DFT results

According to PBE, aluminum antimonate (AlSbO4) [P3221] has an atomic volume of 16.4 Å³ per atom.

According to PBE, lanthanum scandium tantalum oxide (LaScTa2O8) [P2] has a calculated minimum vertical band gap of 4.052 eV.